strontium hafnium vanadium oxide SrHfV2O8 (#12)
functional: DFT (r2SCAN)
size of the Hf NMR quadrupolar coupling CQ: 796 MHz
Hf NQR frequency ν_NQR (highest line): 152 MHz
electric field gradient Vzz at V: 1.68 ×10²¹ V/m²
η of the EFG at V: 0.54
size of the V NMR quadrupolar coupling CQ: 2.11 MHz
V NQR frequency ν_NQR (highest line): 0.439 MHz

yttrium palladium aluminum silicide Y2PdAl6Si4 (#166)
functional: DFT (r2SCAN)
DOS(EF): 0.22 per eV per atom

barium silver arsenide Ba3AgAs4 (#71)
functional: r²SCAN+rVV10
avg. Bader charge (Ba): 1.31 e
avg. Bader charge (Ag): -0.02 e
avg. Bader charge (As): -0.98 e

manganese palladium platinum phosphide MnPd4PtP (#123)
functional: DFT (r2SCAN)
cell volume per atom: 14.9 Å^3/atom

Cs2NbBrCl6 (#2)
functional: r²SCAN+rVV10
nearest-neighbour Nb–Cl distance: 2.33 Å
nearest-neighbour Cs–Cl distance: 3.53 Å
nearest-neighbour Cs–Br distance: 3.61 Å

intermetallic Ba4ZnBi4 (#137)
functional: r²SCAN+rVV10
nearest-neighbour Zn–Bi distance: 2.79 Å
nearest-neighbour Ba–Zn distance: 3.40 Å

manganese niobium oxide MnNb3O6 (#12)
functional: r²SCAN+U
average Bader volume per Mn atom: 10.4 Å³
average Bader volume per Nb atom: 12.0 Å³
average Bader volume per O atom: 12.0 Å³

Cs2PtBrCl5 (#107)
functional: r²SCAN+rVV10 shifted to the HSE06 gap
long-wavelength index of refraction: 1.92
ion-clamped dielectric constant: 3.70
n at 589 nm: 2.00
zero-frequency electronic birefringence Δn(0): 0.054
birefringence Δn at 589 nm: 0.074
Abbe's number: 16

intermetallic MnNi4 (#71)
functional: DFT (r2SCAN)
total magnetic moment per atom: 1.31 μB per atom
experiment: Ni0.8Mn0.2 (alloy): saturation moment per atom = 0.43 μB (96 K, at elevated temperature, not extrapolated to 0 K, magnetization)

intermetallic Sr2PdAl2 (#15)
functional: DFT (r2SCAN)
formation energy per atom: -0.49 eV per atom

intermetallic SrLa5Sn3 (#193)
functional: DFT (r2SCAN)
avg. Bader charge (Sr): 1.16 e
avg. Bader charge (La): 0.95 e
avg. Bader charge (Sn): -1.97 e

LaGaOSe2 (#29)
functional: DFT (r2SCAN)
me*: 1.50 m0

Sr5Al2As6 (Pbam)
functional: r²SCAN+rVV10
formation energy per atom: -1.19 eV per atom

intermetallic Ba2AuIn3Sn4 (#115)
functional: DFT (r2SCAN)
spectral width of the indefinite-permittivity range: 0.22 eV
average interband ε₂ between 800 and 2500 nm: 25

Ba2Cu2PuS5 (C2/m)
functional: hybrid DFT (HSE06)
theoretical smallest valence-to-conduction band separation at the same k-point: 1.13 eV

Ba2Pb(OH)6 (#148)
functional: r²SCAN+rVV10
electric field gradient Vzz at O: 10.5 ×10²¹ V/m²
η of the EFG at O: 0.27
size of the O NMR quadrupolar coupling CQ: 6.51 MHz
O NQR frequency ν_NQR (highest line): 1.92 MHz
electric field gradient Vzz at H: 3.74 ×10²¹ V/m²
η of the EFG at H: 0.02